Calculated properties

compound, symmetry, case, functional, remark, result
the gas-phase dissociative electron attachment e⁻ + HfCp(OH) → HfCp⁻ + OH, -, -, r2SCAN-D4//ωB97X-D3(BJ), not checked against measurements, 0 K thermochemical limit for the reaction 5.17 eV
gas-phase reaction SiH3(NCO)⁻ → SiH2(NCO) + H⁻, -, -, ωB97M-V//ωB97X-D3(BJ), not checked against measurements; the ion is at best metastable, dissociation energy D_0 2.78 eV
OSiO adsorbate on Ru(10-15), -, -, r2SCAN+rVV10//rev-vdW-DF2, the same calculation in rev-vdW-DF2 missed its lab check, "ΔEf (vs. H2O(g), SiH4(g), H2(g)) -3.61 eV"
gaseous GaMe(StBu), -, name: (tert-butanethiolato)(methyl)gallium, ωB97M-V//ωB97X-D3(BJ), not checked against measurements, adiabatic EA 1.67 eV
"aqueous conversion of [HfCl4(H2O)2] (octahedral, singlet) to [HfCl4(H2O)3] (pentagonal bipyramidal, singlet)", -, water gained or lost referenced to the liquid, LC-ωPBE-D3(BJ)/SMD//B3LYP-D4 with no outer waters, not checked against measurements, standard ΔG at 25 °C 18.3 kJ/mol
"scandium and niobium co-doped ZrO2, monoclinic P21/c polymorph, 3.12% and 3.12% of cation sites respectively", -, "cell and ions relaxed to zero stress, single Zr30ScNbO64 SQS cell", PBEsol, -, "tr(ε^S)/3 (static, relative) 21.0; minimum principal value of the static relative permittivity tensor at fixed strain 17.1; intermediate principal low-frequency dielectric constant at constant strain, ionic plus electronic 21.9; highest principal static relative permittivity at constant strain 24.0"
the gas-phase abstraction Ru(PhEt)(chd) + CH3 → Ru(cyclo[C(CH2CH2)CHCHCHCHCH])(chd) + CH4, -, "PhEt: ethylbenzene, chd: 1,3-cyclohexadiene", ωB97X-D3(BJ), -, ΔS of reaction at 1 bar and 298 K -4.2 J/(mol K); vibrational zero-point term in ΔrH 0.7 kJ/mol
cleavage of the Ge-H bond in GeH(GeH3)2-H (Ge cluster model) by aqueous OH⁻, -, "with 3 extra explicit water molecules and 1 M etchant, via a direct route with no adduct, other than the lowest route identified", LC-ωPBE-D3(BJ)/SMD//B3LYP-D4, this method missed its lab check; ωB97M-V's barriers for Ge and SiGe are far above those from measured etch rates, Δ‡G at 25 °C (greatest increase from the reactants or any preceding local minimum) 139.4 kJ/mol
ZrAl, Cmcm, "randomly placed Zr atoms on Al sites, 6.2 per 100 lattice sites, or 12% of the Al sites", PBEsol, -, density of states at the Fermi level 0.74 states/(eV atom)
amorphous In-Zn mixed oxide with a molar In-to-Zn ratio of 1:3, -, "O atom (bonded to 1 In and 3 Zn; 2.95 Å from the defect) at an O vacancy holding one H (charge +1; as H on metal; the missing O was bonded to 1 In and 3 Zn; nearest metals Zn at 1.7 Å, In at 2.1 Å, Zn at 2.2 Å, Zn at 2.5 Å and Zn at 3.1 Å)", LAK on r2SCAN geometries, such values missed their lab check; a learned potential made the glass, ¹⁷O C_Q 4.84 MHz
a-SiO2 (4.1 OH/nm²), -, "N atom (in C8H25N4Sn; bonded to H, 2 C and Sn) of reacted Sn(NMe2)4 (turned into C8H25N4Sn (with H from the slab, on O)), coverage 0.69 × 10¹⁴ cm⁻²", HSE06 ΔSCF on r2SCAN+rVV10 geometries, "its lab check passed, but had no case like this; one small patch, and a learned potential made the glass; the surface is metastable, as it has a lower form; other products may be lower", BE(N 1s) relative to E_vac of the surface prior to adsorption (single-line experimental calibration) 405.93 eV
gas-phase dissociation Ru(cod)(CO)2⁺ → Ru(CO)2⁺ + cod, -, "cod: 1,5-cyclooctadiene", ωB97M-V//ωB97X-D3(BJ), not checked against measurements; far from the other functionals, dissociation energy D_0 3.65 eV
clean (111) facet of Cu, -, "reaction SiMe2(NMe2)2 → SiMe2(NMe2)* + NMe2* (SiMe2(NMe2)2 = bis(dimethylamino)dimethylsilane), 0.88 nm² surface unit cell", optB88-vdW//r2SCAN+rVV10, not checked against measurements, energy of the adsorbed products relative to the separated reactants -0.10 eV
monoclinic HfO2, P21/c, "Cr on Hf's site, net spin 3 μB at charge -1 and 4 μB at charge -2", r2SCAN, this method missed its lab check, (-1/-2) level relative to the valence band maximum 4.09 eV; (-1/-2) level's depth below the conduction band minimum 0.49 eV
the reaction SiH4* → SiH3* + H* on Si-terminated CoSi2(111) precovered with 16.1 Si per nm², -, 1.12 nm² cell, RPBE//rev-vdW-DF2, not checked against measurements, "reaction energy E_rxn, non-interacting separate adsorbates -0.77 eV"
"aqueous conversion of [Co(C2H3O3)(H2O)4]⁺ (octahedral, quartet, ligand bound by 1 alcohol OH and 1 carboxyl O, protonated at coordinated alcohol O) to [Co(C2H3O3)(H2O)3]⁺ (trigonal bipyramidal, quartet, ligand bound by 1 alcohol OH and 1 carboxyl O, protonated at coordinated alcohol O)", -, "balanced by liquid water; ligand, in any protonation state: glycolate", ωB97M-V/SMD//B3LYP-D4 with no outer waters, not checked against measurements, standard ΔG at 25 °C 17.8 kJ/mol
non-crystalline In–Ga–Zn oxide with [In]:[Ga]:[Zn] = 2:1:2, -, "O atom (bonded to 1 In, 1 Ga and 1 Zn; to 2 In, 1 Ga and 1 Zn without the defect; 2.78 Å from the defect) at an O vacancy (charge +2; the missing O was bonded to 1 In and 3 Zn; nearest metals Zn at 1.8 Å, Zn at 2.7 Å, In at 3.1 Å, Zn at 3.5 Å and Ga at 3.6 Å)", LAK on r2SCAN geometries, such values missed their lab check; a learned potential made the glass; includes a lasting rearrangement of the glass, ¹⁷O C_Q 2.23 MHz
uncovered (111) face of iridium, -, "surface Ir atom (bonded to 9 Ir, and to Zn of the adsorbate; level with the adsorbate-free surface's top heavy atom; one of 3 alike) beside reacted ZnEt2 (split into C2H5Zn (on Ir) and C2H5 (on Ir)), coverage 0.98 × 10¹⁴ cm⁻²", PBEsol ΔSCF on r2SCAN+rVV10 geometries, "its lab check passed, but had no case like this; other products may be lower", Ir 4f7/2 XPS peak position on a Fermi-referenced binding-energy scale calibrated with one measured line 60.34 eV; Ir 4f7/2 binding energy shift relative to the substrate peak -0.46 eV
wurtzite ZnO with Na on 25% of the cation sites and Ga on 25% of the cation sites, -, "stress-free, one quasi-random Zn24Na12Ga12O48 cell, lowest unconstrained path found for polarization reversal in 48 formula units", HSE06 on r2SCAN+rVV10 geometries, not checked against measurements, activation barrier for ferroelectric switching 29.2 meV per formula unit
CH3NCH adsorbate on Mo(321), -, -, optB88-vdW//rev-vdW-DF2, the same calculation in rev-vdW-DF2 missed its lab check, "ΔEf (vs. CH4(g), NH3(g), H2(g)) 0.77 eV"
epitaxial Mg film lattice-matched in plane to bare cubic TaN(100), -, -, RPBE, "the same calculation in r2SCAN+rVV10 missed its lab check on wetting; depends on the slab's thickness, as the crystal is unstable; a soft, vacancy-free slab, unlike the real crystal; the slab's layers can slide, which moves energies by 0.2 eV", "formation energy per atom of monolayer 1 relative to the unstrained bulk metal (negative = wetting) -0.03 eV; layer 2 addition energy per atom, relative to the equilibrium bulk metal 0.02 eV; surface energy change Δγ at 1 ML, with the film metal referenced to its bulk -0.06 J/m^2; energy released per atom on forming the first monolayer from free gas-phase atoms (positive if exothermic) 1.37 eV"
Hf(NMe2)4 adsorbed on bare AlN(10-10), -, "intact molecule, surface coverage 0.59 nm^-2", HSE06-D3//r2SCAN+rVV10, "not checked against measurements; partly dissociated, with a bond stretched by over 18%", ΔE_ads (negative means binding) -6.20 eV
aqueous [Ru(HO2)(H2O)5]²⁺ ion, -, "octahedral, doublet, ligand bound by 1 O, protonated at O; ligand, in any protonation state: peroxide", ωB97M-V/SMD//B3LYP-D4 with 12 explicit outer waters, -, total IAO charge on the outer water molecules 0.71 e
Al(CH3)2Cl + RhCl(PF3)2 → Al(CH3)2Cl2 + Rh(PF3)2 reaction with all species adsorbed on Al/Rh-terminated RhAl(110), -, -, harmonic transition-state theory on optB88-vdW//rev-vdW-DF2, "the same calculation in rev-vdW-DF2 missed its lab check on barriers; only an estimate, as no saddle converged; further bonds break past the saddle", "log10 of the site-normalized forward rate constant in s⁻¹ at unit coverages, 200 °C -0.6; log10 of the site-normalized forward rate constant in s⁻¹ at unit coverages, 300 °C 1.8; log10 of the site-normalized forward rate constant in s⁻¹ at unit coverages, 400 °C 3.5; lg(k_rev/s⁻¹) at 300 °C, site-normalised, unit coverages -4.0"
β-silicon nitride, -, "Si–vacancy defect pair (Si(N)–V(N)), N sites: CN = 3 to Si, d_avg = 1.74 Å, and CN = 3 to Si, d_avg = 1.74 Å, M = 0 μB (q = 0), 1 μB (q = -1), metastable at q = 0", DD-r2SCAN, "one charge is never the lowest (negative U); such barriers missed their lab check, and real ones can be far lower", "non-radiative hole-capture barrier by Marcus theory, starting from charge state -1 2.25 eV"
wurtzite AlN with Zn on 8.33% of the cation sites and Ti on 8.33% of the cation sites, -, "(0001) film at +2% biaxial strain, one quasi-random Al40Zn4Ti4N48 cell", LDA, not checked against measurements, lattice parameter a 3.182 Å; c-axis length 4.870 Å
surface dissociation step CH3CH(CH3)O* + * → CH3C(CH3)O* + H* on N/Ti-terminated TiN(100), -, -, harmonic transition-state theory on rev-vdW-DF2, this method missed its lab check on barriers, "log10(k1/s⁻¹), forward step, T = 200 °C 0.1; log10(k1/s⁻¹), forward step, T = 300 °C 2.3; log10(k1/s⁻¹), forward step, T = 400 °C 3.9; lg(k_rev/s⁻¹) at 300 °C, site-normalised, unit coverages 13.1"
"bare NiSi (010) substrate (Pnma axes, b < a, c)", -, "surface Ni atom (bonded to 4 Si, and to Cl of the adsorbate; 0.3 Å above the adsorbate-free surface's top heavy atom; one of 2 alike) beside reacted SnCl4 (split into Cl2Sn (on Ni and Si) and 2 × Cl (on Si)), coverage 0.89 × 10¹⁴ cm⁻²", r2SCAN ΔSCF on r2SCAN+rVV10 geometries, "its lab check passed, but had no case like this; the thin slab distorts; the surface is metastable, as it has a lower form; other products may be lower", Ni 2p3/2 binding energy shift relative to the substrate peak -0.91 eV; initial-state component of the Ni 2p3/2 binding energy shift with respect to the substrate line -0.88 eV; Ni 2p3/2 final-state shift vs. the substrate line -0.03 eV
single oxygen atom on the (111) face of aluminum, -, -, PBEsol, the same calculation in r2SCAN+rVV10 missed its lab check on barriers, hopping diffusion barrier E_hop along the lowest-barrier direction 0.796 eV
first transition state in the aqueous oxidation of the Si-Ge bond of Si(GeH3)(OH)2-GeH3 (a cluster model of SiGe) by H2O2 with F⁻, -, "3 further explicit waters, etchant at 1 mol/L, its parts already together, multistep oxidation; at this point: Si-F forms", ωB97M-V/SMD//B3LYP-D4, -, Wiberg bond order between the central Si and the leaving Ge 0.91; IAO partial charge of the central Si 1.17 e; charge of the departing Ge atom in the intrinsic atomic orbital basis 0.17 e; Si-F Wiberg bond order (forming bond) 0.19
aqueous [Hg(H2O)6]²⁺ ion, -, "octahedral, S = 0", ωB97M-V/SMD//B3LYP-D4 with 12 explicit outer waters, -, average total IAO charge on the outer-sphere water molecules 0.58 e
gas-phase reaction SiH3(NsBu2) → SiH2(NsBu2) + H, -, -, r2SCAN-D4//PBE0-D3(BJ), -, BDE_298 350.8 kJ/mol